## Cu3Au-type PtNi<sub>3</sub>, under biaxial strain of -2% in the (110) plane
DFT (PBEsol) results
remark: without LO-TO splitting
top optical phonon: 290 cm⁻¹

## tetragonal PdCuAl<sub>2</sub> (space group #123)
hybrid DFT (HSE06) results
computed band gap: 0.00 eV

## tetragonal Y<sub>2</sub>PdAg (space group #123), under biaxial strain of -1% in the (110) plane
DFT (r2SCAN) results
strain normal to the (110) plane: 1.032 %

## trigonal RbLiTeI<sub>6</sub> (space group #149)
DFT (r2SCAN) results
energy of formation: -0.91 eV per atom

## ilmenite nickel titanate (space group #148), -1% axial strain in the [0001] direction
rigid-ion Morse (force field) results
remark: not the ground state
lowest optical phonon at the zone centre (negative if imaginary): 166.9 cm⁻¹

## monoclinic ScInW<sub>2</sub>N<sub>6</sub> (space group #6), under biaxial strain of -3% in the (100) plane
DFT (r2SCAN) results
energy relative to the unstrained cell: 17.98 meV/atom
mean in-plane stress, positive in tension: -6.756 GPa

## tetragonal CuAl<sub>4</sub>Si (space group #141)
DFT (r2SCAN) results
density: 3.284 g/cm³
mean distance to the nearest neighbour: 2.507 Å
lattice constant a: 5.889 Å
lattice constant c: 11.64 Å
mean distance from the Cu site to its 8 nearest neighbours: 2.489 Å

## monoclinic Sc<sub>3</sub>In<sub>3</sub>Ga<sub>2</sub>N<sub>8</sub> (space group #10)
DFT (r2SCAN) results
mean distance from Ga to its 6 nearest neighbours: 2.203 Å

## hexagonal ordered Mo<sub>0.75</sub>W<sub>0.25</sub>Te<sub>2</sub> (space group #187)
PBEsol+DMFT results
largest lasting moment of a d shell in the paramagnet: 0.000 μB
largest instantaneous moment of a d shell: 1.782 μB

## HgCd4SeTe4 (space group R3m), +0.75% biaxial strain in the (0001) plane
DFT (r2SCAN) results
lattice constant a: 4.617 Å
lattice constant c: 55.67 Å
density: 6.007 g/cm³
mean distance to the nearest neighbour: 2.791 Å
shortest distance from Te to its first shell of neighbours: 2.831 Å
longest distance from Te to its first shell of neighbours: 2.845 Å

## rhombohedral ordered Sn<sub>0.6</sub>Si<sub>0.3</sub>Ge<sub>0.1</sub> (space group #160), 6 GPa
GFN1-xTB (tight binding) results
volume: 26.7 Å³ per atom

## CaCu2SiSe4 (space group I-42m)
PBEsol+U+D4 results
volume: 22.0 Å³ per atom

## tetragonal CsLi<sub>2</sub>TeCl (space group #107)
DFT (PBEsol) results
lattice constant a: 4.494 Å
lattice constant c: 13.98 Å
density: 3.643 g/cm³
mean distance to the nearest neighbour: 2.832 Å

## 2H-niobium diselenide (space group #194), under biaxial strain of +3% in the (0001) plane
rVV10 results
lowest optical phonon at the zone centre (negative if imaginary): 15.41 cm⁻¹

## tetragonal Ta<sub>4</sub>WV (space group #123)
SCAN results
density of states within about 0.2 eV of the Fermi level: 1.205 states/eV per atom

## monoclinic ordered In<sub>0.5</sub>Al<sub>0.5</sub>P (space group #12)
PET-OMAD-S (machine-learned potential) results
volume: 18.1 Å³ per atom